Simulation summary

formula; space group; case; method; remark; result
methyl-functionalized amorphous SiO2 (model of SiOCH) with 2.8 Si-CH3/nm² and 1.4 OH/nm²; -; "reaction Ru(dmbd)(CO)3 → Ru(dmbd)(CO)2* + CO (Ru(dmbd)(CO)3 = tricarbonyl(2,3-dimethylbutadiene)ruthenium) at a full inhibitor layer of acetic acid (bound by AcOH + OH* → C2H3O2* + H2O; 0.7 per nm²), 1.45 nm² cell"; HSE06-D3(BJ)//r2SCAN+rVV10; "not checked against measurements; an unconfirmed saddle; one patch of a glass that a learned potential made; the slab may have a lower form"; "transition-state energy (relative to the separated reactants) 1.04 eV; activation barrier (from the adsorbed state) 1.72 eV; shift of the transition-state energy by the inhibitor (inhibited less uninhibited surface, each at its best site) 0.09 eV"
amorphous multicomponent oxide with In, Ga and Zn cations in a mole ratio of 1:3:2; -; "O atom (bonded to 2 Ga and 1 Zn; 2.54 Å from the defect) at an O vacancy (charge 0; the missing O was bonded to 2 In, 1 Ga and 1 Zn; nearest metals In at 1.4 Å, Ga at 1.6 Å, In at 2.5 Å, Zn at 2.6 Å and Ga at 3.7 Å)"; r²SCAN; "such values missed their lab check; a learned potential made the glass"; "quadrupole coupling C_Q of ¹⁷O 4.19 MHz; field-gradient asymmetry η 0.29"
unsupported 8-cation-layer (011) slab cleaved from ferroelectric o-ZrO2 (Pca21); -; polar axis c, with 2 × (O replaced by 2 F) on each face per 38 Å² cell; one-shot HSE06 on r2SCAN+rVV10 orbitals and geometries; "this method missed its lab check; it may have no barrier to the lower form; only metastable; the k-mesh can miss a band edge"; "ionisation energy (from the bulk band edge, polarization's positive face) 9.55 eV; ionisation energy (from the bulk band edge, polarization's negative face) 11.01 eV"
alpha-alumina; -; Zr at the Al position (ZrAl), charge +1; r²SCAN; -; "Bader charge of O (mean over 3 atoms 2.0 Å from the defect's centre) -1.54 e; Bader charge of O (mean over 3 atoms 2.1 Å from the defect's centre) -1.59 e; Bader charge of Al (mean over 4 atoms 2.9 Å from the defect's centre) 2.51 e; Bader charge of O (mean over 3 atoms 3.2 Å from the defect's centre) -1.67 e; Bader charge of Al (mean over 2 atoms 3.2 Å from the defect's centre) 2.51 e"
H transfer to the surface, SiH2OC(CH3)(CHC(CH3)(O))* → SiHOC(CH3)(CHC(CH3)(O))* + H*, on Ru(10-11); -; -; harmonic transition-state theory on RPBE//rev-vdW-DF2; "no saddle, as the path falls straight to the products; a reactant or product has no intact minimum; further bonds break past the saddle"; log10 of the backward rate constant in s⁻¹ (300 °C, per site at unit coverages) 13.1
hafnon (hafnium silicate); -; P at the Si position (PSi), in its lowest form at each charge; r²SCAN; not checked against measurements; "relaxation volume (charge +1, Fermi level at the valence band top) -1.8 Å³; relaxation volume (charge +1, Fermi level at the conduction band bottom) 2.2 Å³; slope of the formation energy with tensile biaxial strain in the (001) plane (charge +1, Fermi level at the valence band top) -2 meV/%; slope of the formation energy with tensile strain under uniaxial stress along [100] (charge +1, Fermi level at the valence band top) -1 meV/%"
gas-phase reaction SiF3(O2CH) → SiF3 + O2CH; -; -; a collision-limit estimate on r2SCAN-D4//PBE0-D3(BJ); not checked against measurements; "log10 of an upper bound on the high-pressure rate constant in s⁻¹ (200 °C) -33.1; log10 of an upper bound on the high-pressure rate constant in s⁻¹ (300 °C) -24.0; log10 of an upper bound on the high-pressure rate constant in s⁻¹ (400 °C) -17.6"
GaN (wurtzite), B content 4.17% of cation sites; -; (0001) film at -2% biaxial strain, one quasi-random Ga46B2N48 cell; PBEsol; not checked against measurements; longitudinal sound speed along c at open circuit 8.34 km/s
one Pb atom on free-standing monolayer h-BN with a single B vacancy whose 3 rim atoms are replaced by O; -; -; rev-vdW-DF2 on r2SCAN+rVV10 geometries; "not checked against measurements; assumes that the spin changes freely"; barrier to pass through the sheet from where it lands 5.57 eV
zincite (zinc oxide); -; As at the O position (AsO), neutral, 1 unpaired electron, 1e20 defects/cm³; PBEsol (partly with r2SCAN force constants) + T-matrix and Boltzmann transport; "the same calculation in r2SCAN missed its lab check; leaves out scattering by the defect's spin or reorientation; sensitive to a small gap between the defect's levels"; "mean phonon-defect scattering rate (1.5 THz) 80 ns⁻¹; mean phonon-defect scattering rate (2 THz) 150 ns⁻¹; mean phonon-defect scattering rate (3 THz) 72 ns⁻¹; mean phonon-defect scattering rate (4 THz) 65 ns⁻¹"
layered hexagonal GaN alloyed with Gd (8.33% of the cation sublattice), flat layers imposed; -; clamped to the wurtzite phase's (0001) plane at +3% biaxial strain, one quasi-random Ga44Gd4N48 cell; PBEsol; not checked against measurements; "lattice constant a 3.336 Å; lattice constant c 4.817 Å"
AlMe3 on the 2×1-reconstructed Si(100) surface, F-terminated with one F on each dimer atom; -; coverage 0.85 per nm², intact; rev-vdW-DF2//r2SCAN+rVV10; "not checked against measurements; at best metastable, as a reacted form is lower in r2SCAN+rVV10"; adsorption energy (against half a free Al2Me6 molecule) -0.03 eV
amorphous In-Zn oxide (In:Zn = 1:5); -; "Zn atom (bonded to 4 O; 3.55 Å from the defect) at interstitial H (charge +1; as a hydroxyl; nearest metals Zn at 2.4 Å, Zn at 2.4 Å, Zn at 2.4 Å, Zn at 2.5 Å and Zn at 2.5 Å)"; r²SCAN; "such values missed their lab check; a learned potential made the glass; the sign means little, as η is near 1"; "quadrupole coupling C_Q of ⁶⁷Zn -14.6 MHz; field-gradient asymmetry η 0.90"
splitting of the silicon–hydrogen bond of Si(GeH3)(SiH3)2–H (a cluster mimicking SiGe) by solvent water; -; 3 further explicit waters, in pure water, associative path; ωB97M-V/C-PCM//B3LYP-D4; this method missed its lab check; "Gibbs energy barrier at 25 °C (largest rise from the reactants or any minimum reached first) 149.0 kJ/mol; log10 of the Eyring rate per bond in s⁻¹ (25 °C, in pure water) -13.3"
CH2CC* dissociation into CH2C* and C* on the Al-terminated Al3Ti(110) surface; -; -; r2SCAN+rVV10//rev-vdW-DF2; "the same calculation in rev-vdW-DF2 missed its lab check; the saddle has no imaginary mode on a rigid slab"; activation barrier from the adsorbed reactant 1.11 eV
CHCHNH adsorbate on the Al/Ni-terminated NiAl(110) facet; -; -; rev-vdW-DF2; -; "shortest bond from adsorbate C to surface Ni 2.00 Å; shortest bond from adsorbate C to surface Al 2.09 Å; shortest bond from adsorbate N to surface Al 1.91 Å; C-H bond length within the adsorbate 1.10 Å; C-C bond length within the adsorbate 1.41 Å; C-N bond length within the adsorbate 1.33 Å"
the reaction Ti(CH3CH(CH3)O)* + H* → Ti* + CH3CH(CH3)OH* on Si-terminated C54-TiSi2(111); -; -; RPBE//rev-vdW-DF2; "the saddle is only one stage's, and another may be higher; DFT didn't follow the whole path; the top lies below the separated reactants or products"; activation barrier from the separately adsorbed reactants 1.78 eV
aqueous conversion of [VO(OH)3] (tetrahedral, singlet) to [VO(OH)3(H2O)] (trigonal bipyramidal, singlet); -; balanced by liquid water; LC-ωPBE-D3(BJ)/SMD//B3LYP-D4 with no outer waters; not checked against measurements; standard Gibbs energy change at 25 °C 21.4 kJ/mol
Zr_S defect in a free-standing 1T-ZrS2 monolayer; -; -; dielectric-dependent range-separated hybrid r2SCAN; "a charge is only barely stable; such values missed their lab check"; "transition level above valence band (-1/-2) 2.81 eV; transition level below conduction band (-1/-2) 0.05 eV; transition level relative to the vacuum level (-1/-2) -4.70 eV"
OH-terminated amorphous InGaZnO4 (6.9 OH nm⁻²); -; "Si atom (in H8NSi3; bonded to 2 H and N, and to O of the surface) of reacted trisilylamine (split into H8NSi3 (on O) and H (on Ga)), coverage 0.86 per nm²"; HSE06 ΔSCF on r2SCAN+rVV10 geometries; "its lab check passed, but had no case like this; one small patch, and a learned potential made the glass; the surface is metastable, as it has a lower form; other products may be lower"; core-level Si 2p3/2 binding energy (from the vacuum level of the adsorbate-free surface, calibrated to one measured line) 106.27 eV
an adlayer of atomic C on Si-terminated TiSi(210) (axes b < c < a); -; 0.97 nm² cell; r2SCAN+rVV10//rev-vdW-DF2; not checked against measurements; mean formation energy per adsorbate (1.0 per nm², against CH4(g) and H2(g)) 2.18 eV
a-HfO2/a-SiO2 capacitor with TiN(001) top and bottom electrodes and an extra 1.7 O atoms per nm²; -; "interstitial F (1.8 Å into the amorphous HfO2 from the electrode's outer plane; nearest its centre are F at 0.0 Å, Ti at 2.0 Å and Hf at 2.1 Å) in a stack"; PBEsol on r2SCAN geometries; "atoms' shifts narrowly missed their lab check; one small model of the interface; includes a wider rearrangement of the stack"; "initial-state Ti 2p binding-energy shift caused by the defect (one atom 3.3 Å from the defect's centre) 0.06 eV; initial-state Hf 4f binding-energy shift caused by the defect (one atom 3.3 Å from the defect's centre) 0.00 eV; initial-state O 1s binding-energy shift caused by the defect (one atom 3.3 Å from the defect's centre) -0.34 eV"
gas-phase reaction RhHF2 → RhF + HF; -; -; ωB97M(2)//PBE0-D3(BJ); not checked against measurements; activation enthalpy at 298 K (one step) 80.4 kJ/mol
Mo(110)-(2×1)-O (θ = 1/2, 3-fold hollow sites); -; "Cl atom (in CH3AlCl; bonded to Al, and to Mo of the surface) of reacted AlMe2Cl (split into CH3AlCl (on Mo and O) and CH3 (on Mo)), coverage 0.89 per nm²"; PBEsol ΔSCF on r2SCAN+rVV10 geometries; "not checked against measurements; other products may be lower"; core-level Cl 2p3/2 binding-energy shift (relative to Cl bonded to Al in gaseous AlMe2Cl, after adding the adsorbate-free surface's work function) -0.90 eV
the gas-phase dissociation ReO2(NH2) → ReO(NH2) + O; -; -; ωB97M-V//ωB97X-D3(BJ); not checked against measurements; bond dissociation energy at 0 K 7.05 eV
Cl interstitial in amorphous In-Ga-O (In:Ga = 1:2); -; at a site where it rests at charge -1 as a chloride ion, with Cl bonded to Ga at 2.33 Å, Fermi level at the conduction band minimum, against ½Cl2; r²SCAN; "a learned potential made the glass; not checked against measurements; one site in one model; includes a lasting rearrangement of the glass"; formation energy (charge -1) -0.36 eV
F_i in a-Ga2O3; -; at a site where it rests at charge -1 as a fluoride ion, with F bonded to Ga at 1.94 Å, Ga at 2.13 Å, Fermi level at the conduction band minimum, against ½F2; DD-PBE0; "a learned potential made the glass; not checked against measurements; one site in one model"; formation energy (charge -1) -4.17 eV
IrAl; No. 221; freestanding nanowire (growth direction [110], diameter 0.8 nm), 16 atoms per repeat, as Al8Ir8, 300 K, current along the wire; PBEsol + non-self-consistent spin-orbit coupling on rescaled r2SCAN geometries; not checked against measurements; "ballistic conductance (Fermi level shifted by -0.2 eV) 4.21 G₀; ballistic conductance (Fermi level shifted by -0.1 eV) 3.98 G₀; ballistic conductance (Fermi level shifted by +0.1 eV) 3.68 G₀; ballistic conductance (Fermi level shifted by +0.2 eV) 4.98 G₀"
boron arsenide (BAs); No. 216; Frank partial bounding an intrinsic stacking fault, Burgers vector 1/3⟨111⟩, line along ⟨110⟩, fault plane (111), core structure: 5/7 ring, with every atom fourfold, dipole array with cores 14 Å apart; r²SCAN; not checked against measurements; "prelogarithmic elastic factor 0.612 eV/Å; excess volume per unit length (mean of the As and B cores) 2.4 Å³/Å"
zirconium trialuminide (Al3Zr); No. 221; complex of one Zr atom on an Al site and one Al vacancy; RPBE + transition-state theory with r2SCAN vibrations; the same calculation in r2SCAN missed its lab check on diffusion in compounds; log10 of the defect's own diffusion coefficient in cm²/s at 300 °C -11.5
gas-phase dissociative electron attachment e⁻ + Ta(NtBu)(OH)2 → Ta(OH)2 + NtBu⁻; -; -; r2SCAN-D4//ωB97X-D3(BJ); "not checked against measurements; a ground state's spin is unsure"; thermochemical threshold energy at 0 K 5.44 eV
amorphous HfO2 surface with an OH density of 6.7 nm⁻²; -; "reaction O-H* + Ru(EtCp)2 → O-Ru(EtCp)* + EtCpH (Ru(EtCp)2 = bis(ethylcyclopentadienyl)ruthenium) at a full inhibitor layer of trimethoxy(propyl)silane (bound by Si(nPr)(OMe)3 + H* → SiC5H13O2* + CH4O; 2.5 per nm²), less one molecule per cell,, 1.19 nm² cell, gas at 10 Pa"; transition-state theory on r2SCAN+rVV10; "not checked against measurements; a surface atom is drawn up, over an unknown barrier; one patch of a glass that a learned potential made; the separated products may be too high; with estimated vibrations"; "Arrhenius activation energy of desorption of the gaseous product (250 °C) 1.38 eV; log10 of the prefactor of desorption of the gaseous product in s⁻¹ (250 °C) 18.7; log10 of the rate constant of desorption of the gaseous product in s⁻¹ (250 °C) 5.4"